the gas-phase dissociative ionization e⁻ + HfF(OH)3 → Hf(OH)3 + F⁺ + 2 e⁻
functional: PBE0-D3(BJ)//ωB97X-D3(BJ)
remark: not checked against measurements
thermochemical threshold at 0 K: 24.19 eV

amorphous In-Ga-Zn oxide (In:Ga:Zn = 3:2:1), O atom (neighbours Ga at 1.90 Å (which has 3 O), Ga at 1.90 Å (4 O), In at 2.18 Å (5 O), In at 2.53 Å (6 O); 3.23 Å from the defect) at an O vacancy holding one H (charge 0; as H on metal; the missing O was bonded to 1 Ga and 3 Zn; nearest metals Zn at 1.7 Å, Ga at 1.8 Å, Zn at 2.0 Å, In at 3.2 Å and Ga at 3.5 Å)
functional: LAK on r2SCAN geometries
remark: not checked against measurements; a learned potential made the glass; this form is never the stable one in HSE06
oxygen-17 isotropic hyperfine coupling (HFC): -38.8 MHz
¹⁷O hyperfine coupling A_xx (smallest-magnitude principal value): -26.6 MHz
intermediate-magnitude ¹⁷O A-tensor principal component: -26.8 MHz
principal value of A(¹⁷O) with the largest magnitude: -63.0 MHz

amorphous InGaZnO4 quenched at 3 K/ps, Ga atom (bonded to 4 O; 2.95 Å from the defect) at an O vacancy holding two H (charge +2; as one H on metal and a hydroxyl; the missing O was bonded to 2 In and 1 Zn; nearest metals In at 2.1 Å, Zn at 2.1 Å, In at 2.2 Å, Ga at 2.9 Å and Zn at 3.4 Å)
functional: r²SCAN
remark: not checked against measurements; a learned potential made the glass; without the cell's charged background, about 0.2 eV higher per unit of positive charge; with the core hole its sign may differ
initial-state chemical shift of the Ga 1s binding energy from its mean in the defect-free film: 0.50 eV
initial-state ΔBE(Ga 1s) vs. the same atom without the defect: 0.28 eV

initially bare Cu(100), after adsorbing 11.8 O per nm², reaction H2O(g) → O(surface) + H2(g), 1.01 nm² cell
functional: rev-vdW-DF2//r2SCAN+rVV10
remark: r2SCAN+rVV10 missed its lab check; a rebuilt layer, which a real surface needn't reach
average reaction energy from zero to this coverage: 0.88 eV